DFT results

Compound & Space group & Method & Real part of the dielectric constant at a wavelength of 633 nm & Optical dielectric constant (imaginary part, 633 nm) \\
\hline
ThAu2Al2 & P4/nmm & r²SCAN & 2.3 & 21 \\
NiPdF2 & R-3m & r2SCAN+U+rVV10 & -2.1 & 4.3 \\
MgIn₁₂Bi₃ & P4/mmm, #123 & r²SCAN & -30 & 21 \\
NdNiIn₄ & Cmcm, #63 & r²SCAN & -2.2 & 27 \\
MgVCoRu & F-43m, #216 & r²SCAN & 5.2 & 48 \\
LaRhPdIn & P-3m1 & r²SCAN & -2.4 & 13 \\
CaNiIr₂Al₄ & R-3m, #166 & r²SCAN & -5.7 & 18 \\
Mg₃CoRh₂Sn₃ & P-62m, #189 & r²SCAN & -5.5 & 15 \\
Ti₂Sn & Cmcm, #63 & r²SCAN & 2.1 & 21 \\
Nb₆VCr & I4/mmm, #139 & r²SCAN & -4.3 & 26 \\
SrCu₃Se₃ & R-3, #148 & r²SCAN & 4.9 & 1.1 \\
Sc4Ir2PdGa & R-3m & r²SCAN & -1.7 & 7.9 \\
Ac₂Au₄ZnSi₃ & P-4m2, #115 & r²SCAN & 3.1 & 16 \\
Zr₃NbRu₄ & Pmmm, #47 & r²SCAN & 8.0 & 26 \\
Ca₂MgAu₇ & P-4m2, #115 & r²SCAN & -7.2 & 11 \\
AgAuTa₂S₄ & P-3m1, #164 & r²SCAN & 13 & 12 \\
LaNi₆Zn₆ & Immm, #71 & r²SCAN & -11 & 20 \\
Zr₃SnB & Cmcm, #63 & r²SCAN & 5.0 & 17 \\
Ca₂AgAu₃Ge₄ & P-4m2, #115 & r²SCAN & -6.5 & 10 \\
Cu₆Al₅ & Cmmm, #65 & r²SCAN & -0.99 & 35 \\
Sr₂MgAg₃Ga₄ & P-4m2, #115 & r²SCAN & -14 & 10 \\
Sc6Pt5Zn & Immm & r²SCAN & -6.1 & 7.1 \\
SrAu6Al & P4/mmm & r²SCAN & -14 & 10 \\
Ti₂Ru₃Si & Cmmm, #65 & r²SCAN & 25 & 27 \\